Calculated properties

TiCu (P-6m2), external pressure of 5 GPa
functional: revPBE
mean density of states in a window of roughly ±0.2 eV centred on E_F: 1.172 states/eV per atom
average Fermi velocity: 2.732 10⁵ m/s

HfZrTi2N4 (Pmmm), +2.4% equibiaxial strain in (100)
functional: PW91
mean density of states in a window of roughly ±0.2 eV centred on E_F: 0.418 states/eV per atom

IrRhCo2 (Cm), +2% uniaxial strain parallel to [010]
functional: optB88-vdW
mean density of states in a window of roughly ±0.2 eV centred on E_F: 1.462 states/eV per atom
average Fermi velocity: 3.083 10⁵ m/s
DOS spin polarization near E_F: -8.14 %
largest atomic spin magnetic moment: 1.124 μ_B

AuGaBi2 (P4/mmm)
functional: r2SCAN+SOC
mean density of states in a window of roughly ±0.2 eV centred on E_F: 0.514 states/eV per atom
average Fermi velocity: 7.305 10⁵ m/s

Fe2P-type Pt2Ge, +2.25% uniaxial strain parallel to [1-100]
functional: PBEsol
mean density of states in a window of roughly ±0.2 eV centred on E_F: 0.217 states/eV per atom

TaMo (Cmmm)
functional: LDA
mean density of states in a window of roughly ±0.2 eV centred on E_F: 0.698 states/eV per atom
average Fermi velocity: 6.736 10⁵ m/s

InScPI (P4mm), external pressure of 3 GPa
functional: rev-vdW-DF2
mean density of states in a window of roughly ±0.2 eV centred on E_F: 0.333 states/eV per atom
average Fermi velocity: 3.933 10⁵ m/s

Co3Ni4Cu3 (P3m1), biaxially strained by -3% in the (0001) plane, cell otherwise fixed
functional: r2SCAN
mean density of states in a window of roughly ±0.2 eV centred on E_F: 0.698 states/eV per atom
DOS spin polarization near E_F: -57.74 %
largest atomic spin magnetic moment: 1.972 μ_B

B11 TiAg
functional: PBEsol
mean density of states in a window of roughly ±0.2 eV centred on E_F: 0.465 states/eV per atom
average Fermi velocity: 3.932 10⁵ m/s

cubic Laves phase LuAl2 (Fd-3m)
functional: PBEsol
mean density of states in a window of roughly ±0.2 eV centred on E_F: 0.595 states/eV per atom

ScNbMo2Fe2 (Imm2), -0.5% uniaxial strain parallel to [010]
functional: TPSS
mean density of states in a window of roughly ±0.2 eV centred on E_F: 1.040 states/eV per atom

NbW (Pm-3m)
functional: PBE
mean density of states in a window of roughly ±0.2 eV centred on E_F: 0.616 states/eV per atom
energy difference ΔE with respect to the Cmme phase: -0.780 meV per atom

PbSnBi2 (P3m1), +1.5% biaxial strain in the (0001) plane, other dimensions held
functional: PBE
mean density of states in a window of roughly ±0.2 eV centred on E_F: 0.286 states/eV per atom
E_strain: 2.078 meV per atom
mean biaxial stress (tension positive): 0.565 GPa

Rb2SbBr6 (Fm-3m)
functional: r2SCAN
mean density of states in a window of roughly ±0.2 eV centred on E_F: 0.319 states/eV per atom

Mo
functional: PBE
mean density of states in a window of roughly ±0.2 eV centred on E_F: 0.624 states/eV per atom
average Fermi velocity: 7.852 10⁵ m/s

Ba2GaFeO4F2 (I4/mmm)
functional: PBE
mean density of states in a window of roughly ±0.2 eV centred on E_F: 0.401 states/eV per atom
DOS spin polarization near E_F: -64.95 %
largest atomic spin magnetic moment: 3.541 μ_B